DFT results

Task: estimate the a learned potential, quasi-harmonic to first order, on a structure that the potential relaxed and DFT didn't result for MgNi2Pb (space group Fm-3m).
Answer: mean linear thermal expansion at 300 K by a learned potential 24.1 10⁻⁶/K, mean Grüneisen parameter at 300 K by a learned potential 2.92, thermal pressure coefficient at 300 K by a learned potential 7.63 MPa/K, thermal expansion along a at 300 K by a learned potential 24.1 10⁻⁶/K, thermal expansion along b at 300 K by a learned potential 24.1 10⁻⁶/K and thermal expansion along c at 300 K by a learned potential 24.1 10⁻⁶/K

Q: What does a learned potential, quasi-harmonic to first order, on a structure that the potential relaxed and DFT didn't give for intermetallic HfWCo (space group Imma)?
A: The mean linear thermal expansion at 300 K by a learned potential is 6.6 10⁻⁶/K, the mean linear thermal expansion from 300 to 1000 K by a learned potential is 6.9 10⁻⁶/K, the mean Grüneisen parameter at 300 K by a learned potential is 1.58, the thermal pressure coefficient at 300 K by a learned potential is 3.93 MPa/K, the thermal expansion along a at 300 K by a learned potential is 5.7 10⁻⁶/K and the thermal expansion along b at 300 K by a learned potential is 8.5 10⁻⁶/K.

Q: What does a learned potential, quasi-harmonic to first order, on a structure that the potential relaxed and DFT didn't give for osmium silicide (OsSi) (space group P213)?
A: The mean linear thermal expansion at 300 K by a learned potential is 4.7 10⁻⁶/K, the mean linear thermal expansion from 300 to 1000 K by a learned potential is 5.2 10⁻⁶/K, the mean Grüneisen parameter at 300 K by a learned potential is 1.24, the thermal pressure coefficient at 300 K by a learned potential is 3.32 MPa/K, the thermal expansion along a at 300 K by a learned potential is 4.7 10⁻⁶/K and the thermal expansion along b at 300 K by a learned potential is 4.7 10⁻⁶/K.

Task: estimate the a learned potential, quasi-harmonic to first order, on a structure that the potential relaxed and DFT didn't result for Ge1 O6 Sb1 Y1 (space group P312).
Answer: mean linear thermal expansion at 300 K by a learned potential 4.1 10⁻⁶/K, mean linear thermal expansion from 300 to 1000 K by a learned potential 5.3 10⁻⁶/K, mean Grüneisen parameter at 300 K by a learned potential 0.82, thermal pressure coefficient at 300 K by a learned potential 2.03 MPa/K, thermal expansion along a at 300 K by a learned potential 3.7 10⁻⁶/K and thermal expansion along b at 300 K by a learned potential 3.7 10⁻⁶/K

Q: What does a learned potential, quasi-harmonic to first order, on a structure that the potential relaxed and DFT didn't give for calcium gallium oxide (Ca4Ga6O13) (space group I-43m)?
A: The mean linear thermal expansion at 300 K by a learned potential is -0.7 10⁻⁶/K, the mean linear thermal expansion from 300 to 1000 K by a learned potential is 0.7 10⁻⁶/K, the mean Grüneisen parameter at 300 K by a learned potential is -0.10, the thermal pressure coefficient at 300 K by a learned potential is -0.20 MPa/K, the thermal expansion along a at 300 K by a learned potential is -0.7 10⁻⁶/K and the thermal expansion along b at 300 K by a learned potential is -0.7 10⁻⁶/K.

Task: estimate the a learned potential, quasi-harmonic to first order, on a structure that the potential relaxed and DFT didn't result for intermetallic Cu10Sn3 (space group P63/m).
Answer: mean linear thermal expansion at 300 K by a learned potential 18.0 10⁻⁶/K, mean Grüneisen parameter at 300 K by a learned potential 2.31, thermal pressure coefficient at 300 K by a learned potential 6.58 MPa/K, thermal expansion along a at 300 K by a learned potential 18.9 10⁻⁶/K, thermal expansion along b at 300 K by a learned potential 18.9 10⁻⁶/K and thermal expansion along c at 300 K by a learned potential 16.2 10⁻⁶/K

Q: What does a learned potential, quasi-harmonic to first order, on a structure that the potential relaxed and DFT didn't give for LiTi2N3 (space group Immm)?
A: The mean linear thermal expansion at 300 K by a learned potential is 12.3 10⁻⁶/K, the mean linear thermal expansion from 300 to 1000 K by a learned potential is 14.2 10⁻⁶/K, the mean Grüneisen parameter at 300 K by a learned potential is 2.46, the thermal pressure coefficient at 300 K by a learned potential is 7.88 MPa/K, the thermal expansion along a at 300 K by a learned potential is 11.8 10⁻⁶/K and the thermal expansion along b at 300 K by a learned potential is 11.2 10⁻⁶/K.

Q: What does a learned potential, quasi-harmonic to first order, on a structure that the potential relaxed and DFT didn't give for N1 O1 P1 (space group P41)?
A: The mean linear thermal expansion at 300 K by a learned potential is 6.5 10⁻⁶/K, the mean linear thermal expansion from 300 to 1000 K by a learned potential is 8.2 10⁻⁶/K, the mean Grüneisen parameter at 300 K by a learned potential is 0.47, the thermal pressure coefficient at 300 K by a learned potential is 0.90 MPa/K, the thermal expansion along a at 300 K by a learned potential is 5.4 10⁻⁶/K and the thermal expansion along b at 300 K by a learned potential is 5.4 10⁻⁶/K.

Task: estimate the a learned potential, quasi-harmonic to first order, on a structure that the potential relaxed and DFT didn't result for MgCu4Sn (space group F-43m).
Answer: mean linear thermal expansion at 300 K by a learned potential 17.2 10⁻⁶/K, mean linear thermal expansion from 300 to 1000 K by a learned potential 17.8 10⁻⁶/K, mean Grüneisen parameter at 300 K by a learned potential 2.01, thermal pressure coefficient at 300 K by a learned potential 5.50 MPa/K, thermal expansion along a at 300 K by a learned potential 17.2 10⁻⁶/K and thermal expansion along b at 300 K by a learned potential 17.2 10⁻⁶/K

Q: What does a learned potential, quasi-harmonic to first order, on a structure that the potential relaxed and DFT didn't give for zirconium cobalt arsenide (Zr6Co16As7) (space group Fm-3m)?
A: The mean linear thermal expansion at 300 K by a learned potential is 10.6 10⁻⁶/K, the mean linear thermal expansion from 300 to 1000 K by a learned potential is 11.3 10⁻⁶/K, the mean Grüneisen parameter at 300 K by a learned potential is 2.13, the thermal pressure coefficient at 300 K by a learned potential is 6.25 MPa/K, the thermal expansion along a at 300 K by a learned potential is 10.6 10⁻⁶/K and the thermal expansion along b at 300 K by a learned potential is 10.6 10⁻⁶/K.

Task: estimate the a learned potential, quasi-harmonic to first order, on a structure that the potential relaxed and DFT didn't result for copper oxide (Cu2O) (space group C2/m).
Answer: mean linear thermal expansion at 300 K by a learned potential 0.5 10⁻⁶/K, mean linear thermal expansion from 300 to 1000 K by a learned potential 1.8 10⁻⁶/K, mean Grüneisen parameter at 300 K by a learned potential 0.050 and thermal pressure coefficient at 300 K by a learned potential 0.13 MPa/K
Experimentally, Cu2O (cubic, Pn-3m) has a Grüneisen parameter of 0.235 (from measured expansion, bulk modulus and heat capacity). Experimentally, Cu2O (cuprite, Pn-3m) has a linear thermal expansion coefficient of 0.93 10⁻⁶/K (313 K).

Task: estimate the a learned potential, quasi-harmonic to first order, on a structure that the potential relaxed and DFT didn't result for intermetallic MgNi (space group Fd-3m).
Answer: mean linear thermal expansion at 300 K by a learned potential 14.3 10⁻⁶/K, mean linear thermal expansion from 300 to 1000 K by a learned potential 15.2 10⁻⁶/K, mean Grüneisen parameter at 300 K by a learned potential 1.34, thermal pressure coefficient at 300 K by a learned potential 3.40 MPa/K, thermal expansion along a at 300 K by a learned potential 14.3 10⁻⁶/K and thermal expansion along b at 300 K by a learned potential 14.3 10⁻⁶/K

Task: estimate the a learned potential, quasi-harmonic to first order, on a structure that the potential relaxed and DFT didn't result for lanthanum selenide (LaSe) (space group Fm-3m).
Answer: mean linear thermal expansion at 300 K by a learned potential 10.4 10⁻⁶/K, mean linear thermal expansion from 300 to 1000 K by a learned potential 10.6 10⁻⁶/K, mean Grüneisen parameter at 300 K by a learned potential 1.73, thermal pressure coefficient at 300 K by a learned potential 2.50 MPa/K, thermal expansion along a at 300 K by a learned potential 10.4 10⁻⁶/K and thermal expansion along b at 300 K by a learned potential 10.4 10⁻⁶/K

Q: What does a learned potential, quasi-harmonic to first order, on a structure that the potential relaxed and DFT didn't give for O1 S1 Si1 (space group I-43m)?
A: The mean linear thermal expansion at 300 K by a learned potential is 5.1 10⁻⁶/K, the mean linear thermal expansion from 300 to 1000 K by a learned potential is 6.2 10⁻⁶/K, the mean Grüneisen parameter at 300 K by a learned potential is 0.18, the thermal pressure coefficient at 300 K by a learned potential is 0.21 MPa/K, the thermal expansion along a at 300 K by a learned potential is 5.1 10⁻⁶/K and the thermal expansion along b at 300 K by a learned potential is 5.1 10⁻⁶/K.

Q: What does a learned potential, quasi-harmonic to first order, on a structure that the potential relaxed and DFT didn't give for intermetallic La4PdGa6Al6 (space group Im-3m)?
A: The mean linear thermal expansion at 300 K by a learned potential is 13.5 10⁻⁶/K, the mean linear thermal expansion from 300 to 1000 K by a learned potential is 14.0 10⁻⁶/K, the mean Grüneisen parameter at 300 K by a learned potential is 1.65, the thermal pressure coefficient at 300 K by a learned potential is 3.14 MPa/K, the thermal expansion along a at 300 K by a learned potential is 13.5 10⁻⁶/K and the thermal expansion along b at 300 K by a learned potential is 13.5 10⁻⁶/K.

Q: What does a learned potential, quasi-harmonic to first order, on a structure that the potential relaxed and DFT didn't give for As1 La1 O4 (space group I41/amd)?
A: The mean linear thermal expansion at 300 K by a learned potential is 2.9 10⁻⁶/K, the mean linear thermal expansion from 300 to 1000 K by a learned potential is 3.7 10⁻⁶/K, the mean Grüneisen parameter at 300 K by a learned potential is 0.49, the thermal pressure coefficient at 300 K by a learned potential is 1.03 MPa/K, the thermal expansion along a at 300 K by a learned potential is 1.4 10⁻⁶/K and the thermal expansion along b at 300 K by a learned potential is 1.4 10⁻⁶/K.

Q: What does a learned potential, quasi-harmonic to first order, on a structure that the potential relaxed and DFT didn't give for lanthanum silver antimonide (La3Ag3Sb4) (space group I-43d)?
A: The mean linear thermal expansion at 300 K by a learned potential is 12.5 10⁻⁶/K, the mean linear thermal expansion from 300 to 1000 K by a learned potential is 12.8 10⁻⁶/K, the mean Grüneisen parameter at 300 K by a learned potential is 1.83, the thermal pressure coefficient at 300 K by a learned potential is 2.86 MPa/K, the thermal expansion along a at 300 K by a learned potential is 12.5 10⁻⁶/K and the thermal expansion along b at 300 K by a learned potential is 12.5 10⁻⁶/K.

Q: What does a learned potential, quasi-harmonic to first order, on a structure that the potential relaxed and DFT didn't give for intermetallic YReCo (space group Imma)?
A: The mean linear thermal expansion at 300 K by a learned potential is 7.8 10⁻⁶/K, the mean linear thermal expansion from 300 to 1000 K by a learned potential is 8.1 10⁻⁶/K, the mean Grüneisen parameter at 300 K by a learned potential is 1.45, the thermal pressure coefficient at 300 K by a learned potential is 3.36 MPa/K, the thermal expansion along a at 300 K by a learned potential is 10.4 10⁻⁶/K and the thermal expansion along b at 300 K by a learned potential is 7.2 10⁻⁶/K.

Task: estimate the a learned potential, quasi-harmonic to first order, on a structure that the potential relaxed and DFT didn't result for CoPdAl2 (space group Fm-3m).
Answer: mean linear thermal expansion at 300 K by a learned potential 11.6 10⁻⁶/K, mean linear thermal expansion from 300 to 1000 K by a learned potential 12.4 10⁻⁶/K, mean Grüneisen parameter at 300 K by a learned potential 1.95, thermal pressure coefficient at 300 K by a learned potential 5.63 MPa/K, thermal expansion along a at 300 K by a learned potential 11.6 10⁻⁶/K and thermal expansion along b at 300 K by a learned potential 11.6 10⁻⁶/K

Task: estimate the a learned potential, quasi-harmonic to first order, on a structure that the potential relaxed and DFT didn't result for intermetallic Mg3NbNi8Ga4 (space group Pm-3m).
Answer: mean linear thermal expansion at 300 K by a learned potential 14.7 10⁻⁶/K, mean linear thermal expansion from 300 to 1000 K by a learned potential 15.4 10⁻⁶/K, mean Grüneisen parameter at 300 K by a learned potential 1.98, thermal pressure coefficient at 300 K by a learned potential 5.93 MPa/K, thermal expansion along a at 300 K by a learned potential 14.7 10⁻⁶/K and thermal expansion along b at 300 K by a learned potential 14.7 10⁻⁶/K

Q: What does a learned potential, quasi-harmonic to first order, on a structure that the potential relaxed and DFT didn't give for intermetallic Sr2AuBi (space group Fm-3m)?
A: The mean linear thermal expansion at 300 K by a learned potential is 19.1 10⁻⁶/K, the mean Grüneisen parameter at 300 K by a learned potential is 1.77, the thermal pressure coefficient at 300 K by a learned potential is 2.36 MPa/K, the thermal expansion along a at 300 K by a learned potential is 19.1 10⁻⁶/K, the thermal expansion along b at 300 K by a learned potential is 19.1 10⁻⁶/K and the thermal expansion along c at 300 K by a learned potential is 19.1 10⁻⁶/K.

Q: What does a learned potential, quasi-harmonic to first order, on a structure that the potential relaxed and DFT didn't give for MgMnO2 (space group R-3m)?
A: The mean linear thermal expansion at 300 K by a learned potential is 11.3 10⁻⁶/K, the mean linear thermal expansion from 300 to 1000 K by a learned potential is 13.2 10⁻⁶/K, the mean Grüneisen parameter at 300 K by a learned potential is 1.66, the thermal pressure coefficient at 300 K by a learned potential is 5.44 MPa/K, the thermal expansion along a at 300 K by a learned potential is 11.4 10⁻⁶/K and the thermal expansion along b at 300 K by a learned potential is 11.4 10⁻⁶/K.

Q: What does a learned potential, quasi-harmonic to first order, on a structure that the potential relaxed and DFT didn't give for H1 O1 Ti2 (space group R-3m)?
A: The mean linear thermal expansion at 300 K by a learned potential is 8.9 10⁻⁶/K, the mean linear thermal expansion from 300 to 1000 K by a learned potential is 11.9 10⁻⁶/K, the mean Grüneisen parameter at 300 K by a learned potential is 1.68, the thermal pressure coefficient at 300 K by a learned potential is 5.04 MPa/K, the thermal expansion along a at 300 K by a learned potential is 11.3 10⁻⁶/K and the thermal expansion along b at 300 K by a learned potential is 11.3 10⁻⁶/K.

Q: What does a learned potential, quasi-harmonic to first order, on a structure that the potential relaxed and DFT didn't give for scandium zirconium sulfide (Sc2ZrS5) (space group C2/m)?
A: The mean linear thermal expansion at 300 K by a learned potential is 10.1 10⁻⁶/K, the mean linear thermal expansion from 300 to 1000 K by a learned potential is 10.8 10⁻⁶/K, the mean Grüneisen parameter at 300 K by a learned potential is 0.83 and the thermal pressure coefficient at 300 K by a learned potential is 1.43 MPa/K.